Simulation summary

- monoclinic Mg2MoNb2O8 (C2/c): HSE06 sizes of the largest moments within atomic spheres (Mo) 1.65 μB, sizes of the largest moments within atomic spheres (Nb) 0.23 μB